Computed values

According to r2SCAN, Zn3P2S8 (space group P-4n2) has a mean on-site interatomic force constant (IFC) for Zn of 104 N/m, a mean on-site interatomic force constant (IFC) for P of 369 N/m and a mean on-site interatomic force constant (IFC) for S of 166 N/m.

According to r2SCAN+rVV10 and r2SCAN, Cd2Sn2AsP3 (space group C2) (remark: signs depend on the cell's orientation) has a piezoelectric tensor component e34 of -0.06 C/m2 and a piezoelectric tensor component e36 of -0.07 C/m2.

According to r2SCAN, SrVTeO6 (space group P312) has a c_V(298 K) of 0.462 J g⁻¹ K⁻¹.

At the r2SCAN level, Zn3TeS2 (space group Cc) shows a dν/dP of the highest-wavenumber mode of 7.7 cm-1/GPa, a Grüneisen parameter of the highest-frequency mode of 1.63, a lowest mode gamma of vibrations at 50 cm-1 or higher of -1.0 and a modulus of volume elasticity of 66 GPa.

At the r2SCAN+U level, CuNiFe4O8 (space group C2/m) (for T = 300 K) shows a median phonon MFP for thermal transport of 120 nm, a v_median of heat-carrying phonons of 3.7 km s⁻¹ and a median relaxation time of heat-carrying phonons of 29 ps.

At the r2SCAN + SOC level, positive charge carriers (holes) in GaAlN2 (space group P3m1) shows a max. power factor/τ (Seebeck magnitude ≥ 100 μV/K, T = 300 K) of 13 ×10¹⁰ W/(m K² s).

According to r2SCAN, NaSr2AlP3 (space group C2/m) (for T = 300 K) has a lattice contribution to the thermal conductivity of 1.2 W/mK, a phonon thermal conductivity of the isotopically pure crystal of 1.2 W/mK, a lattice thermal conductivity κ_L for 100 nm grains of 0.93 W/mK, a lattice component of thermal diffusivity of 0.75 mm²/s, a C_V per unit volume of 1.58 MJ/(m³ K) and a heat-capacity-weighted anharmonic phonon linewidth as a percentage of frequency of 3.5.

At the r2SCAN level, Zr2Pt2GaSb (space group I-42d) shows an elastic modulus c11 of 218 GPa, an elastic modulus c12 of 112 GPa, an elastic modulus c13 of 111 GPa, an elastic modulus c33 of 215 GPa, an elastic modulus c44 of 74.4 GPa and an elastic modulus c66 of 74.4 GPa.

According to r2SCAN and HSE06, Eu2Si5N8 (space group Pmn21) has a band center of the strongest IR absorption of 813 cm-1, a maximum IR mode intensity of 2588 km/mol, an infrared intensity sum of 18675 km/mol and a maximum polar-mode LO frequency ω_LO of 1165 cm-1.

According to r2SCAN+rVV10, K2VAs2 (space group Ibam) (for T = 300 K) has a frequency below which phonons contribute 50% of κ_L of 44 cm-1 and a frequency below which phonons contribute 90% of κ_L of 251 cm-1.

According to r2SCAN, ZnTiN2 (space group Pna21) has a maximum polar-mode LO frequency ω_LO of 821 cm-1.

According to r2SCAN, CsReF6 (space group R-3) has a mean on-site interatomic force constant (IFC) for Cs of 30 N/m, a mean on-site interatomic force constant (IFC) for Re of 874 N/m and a mean on-site interatomic force constant (IFC) for F of 154 N/m.

According to r2SCAN, ZrPtSi (space group Pnma) (remark: without LO-TO splitting) has a top zone-centre optical mode of 381 cm-1.

At the r2SCAN+rVV10 level, EuIBr (space group Pnma) shows a root-mean-square displacement of Eu along one axis at 0 K of 0.042 Å, a root-mean-square displacement of I along one axis at 0 K of 0.044 Å and a root-mean-square displacement of Br along one axis at 0 K of 0.047 Å.

According to r2SCAN, MgCdGe2P4 (space group I-4) has a band center of the strongest IR absorption of 375 cm-1, a maximum IR mode intensity of 858 km/mol, an infrared intensity sum of 2670 km/mol and a maximum polar-mode LO frequency ω_LO of 404 cm-1.

According to HSE06 + SOC, mobile electrons in BaYGaS4 (space group P21/m) has a Seebeck coefficient α for a doping density of 1e+18/cm³ at 300 K of -431 μV/K, a Seebeck coefficient α for a doping density of 1e+19/cm³ at 300 K of -238 μV/K and a Seebeck coefficient α for a doping density of 1e+20/cm³ at 300 K of -82 μV/K.